We ran ωB97X-D3(BJ) on the gas-phase protolysis WOCl4 + (CH3)2NNH2 → WO(CH3N(CH3)NH)Cl3 + HCl and found that its length of the reacting W–Cl bond in the first reactant is 2.28 Å, its W-Cl Mayer BO (reacting bond, reactant 1) is 1.10, its q$_{Hirshfeld}$(W) in the first reactant is 0.69 e, its length of the reacting H–N bond in the second reactant is 1.01 Å and its Mayer bond order of the reacting H-N bond in the second reactant is 0.99.
We ran ωB97X-D3(BJ) on gaseous WClBr3⁻ (quartet, anion of: tribromochlorotungsten) and found that its internuclear separation R(W–Cl) is 2.332 Å, its W(center)–Br(ligand) distance is 2.480 Å, its smallest Br–W–Br valence angle is 92 deg, its maximum bond angle θ(Br-W-Br) is 119 deg, its min ∠Br-W-Cl is 91 deg and its θ$_{max}$(Br–W–Cl) is 120 deg.
We ran ωB97X-D3(BJ) on the transition state of the gas-phase ligand exchange WCl5 + SiH3N(CH3)2 → W(N(CH3)2)Cl4 + SiH3Cl (doublet path) and found that its breaking tungsten–chlorine bond distance is 2.51 Å, its Mayer bond order of the scissile tungsten–chlorine bond is 0.53, its breaking silicon–nitrogen bond distance is 2.10 Å, its Mayer bond order of the scissile silicon–nitrogen bond is 0.52, its interatomic distance R(W-N) of the incipient bond is 2.11 Å and its forming-bond W-N Mayer BO is 0.69.
We ran ωB97X-D3(BJ) on the reactant complex of the gas-phase reaction WCl5 + cyclo[NHSiH2NHSiH2] → W(cyclo[NSiH2NHSiH2])Cl4 + HCl (doublet; second reactant: a molecular model of a silazane ring of two Si; surface modeled: silicon nitride) and found that its d(W–Cl) for the bond broken by the reaction is 2.30 Å, its Mayer bond order of the W–Cl bond broken in the reaction is 1.09, its d(H–N) for the bond broken by the reaction is 1.02 Å, its Mayer bond order of the H–N bond broken in the reaction is 0.88, its tungsten–nitrogen distance for the bond that the reaction forms is 2.20 Å and its Mayer bond index of the W-N bond that the reaction creates is 0.50.